## adlayer of dmap on Ni/Si-terminated NiSi(010) (axes b < a < c), 1.16 nm² cell, dmap: 1-dimethylamino-2-propoxide
rev-vdW-DF2 results
work function at a coverage of 0.9 per nm²: 3.62 eV
average QTAIM (Bader) charge per adsorbate at 0.9 nm⁻²: -0.83 e
work function at a coverage of 1.7 per nm²: 2.99 eV
average QTAIM (Bader) charge per adsorbate at 1.7 nm⁻²: -0.88 e
work function at a coverage of 2.6 per nm²: 2.78 eV
average QTAIM (Bader) charge per adsorbate at 2.6 nm⁻²: -0.86 e

## adsorbed Al(CH3) on the (111) surface of iridium, slab area 1.03 × 10⁻¹⁴ cm² per cell
rev-vdW-DF2 results
work function at a coverage of 5.8 per nm²: 4.53 eV
average QTAIM (Bader) charge per adsorbate at 5.8 nm⁻²: 1.34 e
work function at a coverage of 6.8 per nm²: 4.48 eV
average QTAIM (Bader) charge per adsorbate at 6.8 nm⁻²: 1.34 e
work function at a coverage of 8.7 per nm²: 4.46 eV
average QTAIM (Bader) charge per adsorbate at 8.7 nm⁻²: 1.32 e

## Ru lattice-matched in-plane to an Au(111) substrate, 2-layer film
r2SCAN+rVV10 results
E_vac − EF: 4.67 eV
minimum first-layer–substrate Au distance: 2.82 angstrom
mean Bader charge per first-layer atom: 0.18 e
abs(ms) per atom in the topmost layer, Hirshfeld partitioning: 0.00 μB
top-layer d-band center, εd − EF: -1.57 eV

## TiSi2 (Fddd), free-standing 1.21 nm diameter [100] nanowire, with a the shortest axis and c the longest, 39 atoms per repeat, as Ti13Si26
PBEsol on rescaled r2SCAN geometries results
remark: this method missed its lab check on elements' work functions; partly reconstructed from the ideal cut
electron work function: 4.20 eV

## CHC/Al3Ti(110) adlayer system with Al termination, slab area 1.4 × 10⁻¹⁴ cm² per cell
rev-vdW-DF2 results
work function at a coverage of 0.7 per nm²: 4.20 eV
average QTAIM (Bader) charge per adsorbate at 0.7 nm⁻²: -2.92 e

## bare Ru(0001), inhibitor layer of butanal (bound by butanal → C4H7O* + ½ H2), 1.57 nm² cell, 0.6 molecules per nm²
r2SCAN+rVV10 results
E_vac − EF: 4.63 eV

## one V atom on free-standing pristine monolayer 1H-TaS2, where it lands, in a periodic sheet of 48 atoms
rev-vdW-DF2 results
work function of the face carrying the atom: 5.47 eV

## tetragonal tantalum phosphide (TaP) (I4_1md), freestanding 1.09-nm-thick (112)-oriented thin film, thickness: 10 atomic layers, surfaces: nonequivalent, top termination: Ta
r2SCAN results
remark: this method missed its lab check on elements' work functions; magnetic here, unlike the bulk, perhaps spuriously
work function Φ averaged over both faces: 4.15 eV

## adsorbed PF3 on the Al/Ru-terminated (110) surface of RuAl, slab area 1.01 × 10⁻¹⁴ cm² per cell
rev-vdW-DF2 results
work function at a coverage of 1.0 per nm²: 5.29 eV
average QTAIM (Bader) charge per adsorbate at 1.0 nm⁻²: -0.14 e
work function at a coverage of 2.0 per nm²: 5.53 eV
average QTAIM (Bader) charge per adsorbate at 2.0 nm⁻²: -0.11 e
work function at a coverage of 3.0 per nm²: 5.73 eV
average QTAIM (Bader) charge per adsorbate at 3.0 nm⁻²: -0.11 e

## adsorbed CHC on the Al/Sc-terminated (111) surface of Al3Sc, slab area 1.16 × 10⁻¹⁴ cm² per cell
rev-vdW-DF2 results
remark: lies above a mixture of thinner and denser layers in rev-vdW-DF2
work function at a coverage of 3.4 per nm²: 3.96 eV

## Os lattice-matched in-plane to an Ir(110) substrate, 3-layer film
r2SCAN+rVV10 results
E_vac − EF: 4.67 eV
minimum first-layer–substrate Ir distance: 2.69 angstrom
mean Bader charge per first-layer atom: 0.19 e
abs(ms) per atom in the topmost layer, Hirshfeld partitioning: 0.00 μB
top-layer d-band center, εd − EF: -1.76 eV

## an adlayer of CH3O on Mo(110), 1.12 nm² cell
rev-vdW-DF2 results
remark: the surface itself rearranges; at best metastable in rev-vdW-DF2; a forced packing, past saturation
work function at a coverage of 13.4 per nm²: 2.97 eV
average QTAIM (Bader) charge per adsorbate at 13.4 nm⁻²: -0.59 e

## Cu(110) at zero adsorbate coverage, periodic surface cell, 0.72 nm² in area
rev-vdW-DF2//r2SCAN+rVV10 results
φ: 4.73 eV

## an adlayer of NH2 on Si-terminated TiSi(210) (axes b < c < a), 0.97 nm² cell
rev-vdW-DF2 results
work function at a coverage of 8.2 per nm²: 2.77 eV
average QTAIM (Bader) charge per adsorbate at 8.2 nm⁻²: -0.67 e
work function at a coverage of 12.3 per nm²: 2.46 eV
average QTAIM (Bader) charge per adsorbate at 12.3 nm⁻²: -0.70 e
work function at a coverage of 13.3 per nm²: 2.54 eV
average QTAIM (Bader) charge per adsorbate at 13.3 nm⁻²: -0.70 e

## pseudomorphic Au on Pd(100), 1 monolayer
r2SCAN+rVV10 results
remark: the program warned about an electronic state; the slab's magnetism may be an artefact
E_vac − EF: 5.34 eV
minimum first-layer–substrate Pd distance: 2.84 angstrom
mean Bader charge per first-layer atom: -0.07 e
abs(ms) per atom in the topmost layer, Hirshfeld partitioning: 0.00 μB
top-layer d-band center, εd − EF: -3.38 eV

## TaAs (I41md), free-standing 1.01 nm diameter [100] nanowire, 16 atoms per repeat, as Ta8As8
PBEsol on rescaled r2SCAN geometries results
remark: this method missed its lab check on elements' work functions; partly reconstructed from the ideal cut
electron work function: 4.32 eV

## Cl adsorbed on clean Al(110), coverage 6.7 nm⁻², periodic surface cell, 0.90 nm² in area
RPBE//r2SCAN+rVV10 results
remark: r2SCAN+rVV10 missed its lab check on level shifts
φ: 5.01 eV
change in surface work function compared with the surface before modification: 0.99 eV

## coherently strained Pb film on bare ZrN(100), θ = 1 ML
r2SCAN+rVV10 results
E_vac − EF: 3.77 eV
minimum first-layer–substrate N distance: 2.78 angstrom
mean Bader charge per first-layer atom: -0.10 e
abs(ms) per atom in the topmost layer, Hirshfeld partitioning: 0.00 μB

## pseudomorphic Nb overlayer on single-layer WSe2, θ = 1 ML
r2SCAN+rVV10 results
E_vac − EF: 4.41 eV
minimum first-layer–substrate Se distance: 2.50 angstrom
mean Bader charge per first-layer atom: 0.59 e
abs(ms) per atom in the topmost layer, Hirshfeld partitioning: 0.00 μB
top-layer d-band center, εd − EF: 0.38 eV

## atomic Si on the Si-terminated CoSi2(111) surface, slab area 1.12 × 10⁻¹⁴ cm² per cell
rev-vdW-DF2 results
remark: lies above a mixture of thinner and denser layers in rev-vdW-DF2
work function at a coverage of 2.7 per nm²: 4.78 eV
average QTAIM (Bader) charge per adsorbate at 2.7 nm⁻²: 0.22 e
work function at a coverage of 5.4 per nm²: 4.83 eV
average QTAIM (Bader) charge per adsorbate at 5.4 nm⁻²: 0.08 e
work function at a coverage of 8.1 per nm²: 4.79 eV
average QTAIM (Bader) charge per adsorbate at 8.1 nm⁻²: 0.06 e

## pseudomorphic Cu on bare TaC(100), 1 monolayer
r2SCAN+rVV10 results
E_vac − EF: 4.59 eV
minimum first-layer–substrate C distance: 1.90 angstrom
mean Bader charge per first-layer atom: 0.02 e
abs(ms) per atom in the topmost layer, Hirshfeld partitioning: 0.00 μB
top-layer d-band center, εd − EF: -2.66 eV

## H adsorbed on clean Ni(111), coverage 4.8 nm⁻², periodic surface cell, 0.62 nm² in area
rev-vdW-DF2//r2SCAN+rVV10 results
remark: its electronic state is in doubt; r2SCAN+rVV10 missed its lab check on level shifts
φ: 5.37 eV
change in surface work function compared with the surface before modification: 0.03 eV

## cubic rhodium (Rh) (Fm-3m), isolated [100] wire in vacuum, 0.98 nm in diameter,, 21-atom repeat unit
PBEsol on rescaled r2SCAN geometries results
remark: this method missed its lab check on elements' work functions
electron work function: 4.76 eV

## orthorhombic platinum silicide (PtSi) (Pnma), freestanding 1.08-nm-thick (010)-oriented thin film, 6 ML thick
PBEsol on rescaled r2SCAN geometries results
remark: this method missed its lab check on elements' work functions
electron work function: 4.97 eV

## pseudomorphic Co on bare TiC(100), 2 monolayers
r2SCAN+rVV10 results
E_vac − EF: 4.14 eV
minimum first-layer–substrate C distance: 1.93 angstrom
mean Bader charge per first-layer atom: 0.04 e
abs(ms) per atom in the topmost layer, Hirshfeld partitioning: 2.16 μB
top-layer d-band center, εd − EF: -1.88 eV

## cubic trimolybdenum silicide (Mo3Si) (Pm-3n), freestanding 0.46-nm-thick (111)-oriented thin film, 7-atomic-layer slab with two Si-terminated surfaces
RPBE on rescaled r2SCAN geometries results
remark: this method missed its lab check on elements' work functions
electron work function: 3.99 eV

## Ni lattice-matched in-plane to an Pt(110) substrate, θ = 1 ML
r2SCAN+rVV10 results
remark: the slab's magnetism may be an artefact
E_vac − EF: 4.52 eV
minimum first-layer–substrate Pt distance: 2.46 angstrom
mean Bader charge per first-layer atom: 0.45 e
abs(ms) per atom in the topmost layer, Hirshfeld partitioning: 1.19 μB
top-layer d-band center, εd − EF: -1.81 eV

## isolated Al atom on suspended defect-free graphene, strained 6% biaxially in tension, adsorption site, 72-atom periodic sheet
r2SCAN+rVV10 results
work function of the face carrying the atom: 4.02 eV

## Pt lattice-matched in-plane to an Ir(110) substrate, θ = 1 ML
r2SCAN+rVV10 results
E_vac − EF: 5.34 eV
minimum first-layer–substrate Ir distance: 2.68 angstrom
mean Bader charge per first-layer atom: -0.15 e
abs(ms) per atom in the topmost layer, Hirshfeld partitioning: 0.02 μB
top-layer d-band center, εd − EF: -2.58 eV

## tetragonal tungsten disilicide (WSi2) (I4/mmm), isolated [110] wire in vacuum, 1.65 nm in diameter,, 72 atoms/cell, cell formula W24Si48
PBEsol on rescaled r2SCAN geometries results
remark: this method missed its lab check on elements' work functions
electron work function: 4.49 eV

## pseudomorphic Zn overlayer on single-layer MoS2, 2-layer film
r2SCAN+rVV10 results
E_vac − EF: 4.35 eV
minimum first-layer–substrate S distance: 2.46 angstrom
mean Bader charge per first-layer atom: 0.14 e
abs(ms) per atom in the topmost layer, Hirshfeld partitioning: 0.00 μB

## cubic AlIr (Pm-3m), isolated [111] wire in vacuum, 1.33 nm in diameter,, 54 atoms/cell, cell formula Al27Ir27
PBEsol on rescaled r2SCAN geometries results
remark: this method missed its lab check on elements' work functions
electron work function: 5.01 eV